Computed values

CH3CH2CHC adsorbed on the NiSi (010) facet terminated by nickel and silicon (b axis shortest, c axis longest) by rev-vdW-DF2 -> net charge of the adsorbed species by Bader analysis -1.35 e, change in work function due to adsorption of one adsorbate per 1.16 nm² -0.49 eV, ω_max of the adsorbate (harmonic) 3014 cm-1
SiCl4 adsorbed on fluorinated hexagonal La2O3(0001), with 15.0 F per nm², non-dissociative adsorption, θ = 0.83 nm⁻² by r2SCAN+rVV10 (remark: one of several forms of this termination; the surface is metastable, as it has a lower form) -> net charge of the adsorbed species by Bader partitioning 0.05 e, change in vacuum level on adsorption -0.29 eV
PCl3/Si(100)-(2×1)-H (one H bonded to each dimer atom), non-dissociative adsorption, θ = 0.85 nm⁻² by r2SCAN+rVV10 (remark: at best metastable, as a reacted form is lower in r2SCAN+rVV10) -> net charge of the adsorbed species by Bader partitioning -0.02 e, change in vacuum level on adsorption 0.17 eV
adsorbed cyclo-CCH2CH2CHCHCHCH2CH on the (211) surface of rhodium by rev-vdW-DF2 -> net charge of the adsorbed species by Bader analysis -0.25 e, change in work function due to adsorption of one adsorbate per 1.07 nm² -0.87 eV, ω_max of the adsorbate (harmonic) 3013 cm-1
NH3 adsorbed on bare α-quartz SiO2(0001) with siloxane-bridge termination, non-dissociative adsorption, θ = 0.70 nm⁻² by r2SCAN+rVV10 -> net charge of the adsorbed species by Bader partitioning 0.03 e, change in vacuum level on adsorption -0.50 eV
CHCHCCHO/Ru(10-15) by rev-vdW-DF2 -> net charge of the adsorbed species by Bader analysis -1.13 e, change in work function due to adsorption of one adsorbate per 1.35 nm² -0.28 eV, ω_max of the adsorbate (harmonic) 2989 cm-1
CHCHCHCCH/Cu(111) by rev-vdW-DF2 -> net charge of the adsorbed species by Bader analysis -1.09 e, change in work function due to adsorption of one adsorbate per 0.9 nm² -0.54 eV, ω_max of the adsorbate (harmonic) 3023 cm-1
W(NtBu)2(NMe2)2 adsorbed on bare anatase TiO2(101), coverage 0.52 per nm², intact by r2SCAN+rVV10 -> net charge of the adsorbed species by Bader partitioning 0.25 e, change in vacuum level on adsorption -0.95 eV
Ti(cyclo[CCHCHCHCH])Cl3 adsorbed on Si-terminated TiSi(210) (axes b < c < a) by rev-vdW-DF2 (remark: a bond is so stretched that an adsorbate may be little more than its pieces) -> net charge of the adsorbed species by Bader analysis -1.74 e, change in work function due to adsorption of one adsorbate per 0.97 nm² -0.11 eV, ω_max of the adsorbate (harmonic) 3140 cm-1
star-C4 adsorbed on Si-terminated Mo3Si(110), star-C4: three bare carbon atoms around a fourth by rev-vdW-DF2 (remark: the surface itself rearranges) -> net charge of the adsorbed species by Bader analysis -3.36 e, change in work function due to adsorption of one adsorbate per 1.35 nm² 0.26 eV, ω_max of the adsorbate (harmonic) 1197 cm-1
Hf(OMe)4 adsorbed on bare β-Mo2N(001), coverage 0.69 per nm², intact by r2SCAN+rVV10 (remark: the surface is metastable, as it has a lower form) -> net charge of the adsorbed species by Bader partitioning -0.66 e, adsorption-induced work function change -0.86 eV
SiN on Al/Sc-terminated Al3Sc(111) by rev-vdW-DF2 -> net charge of the adsorbed species by Bader analysis -2.03 e, change in work function due to adsorption of one adsorbate per 1.16 nm² 0.07 eV, ω_max of the adsorbate (harmonic) 652 cm-1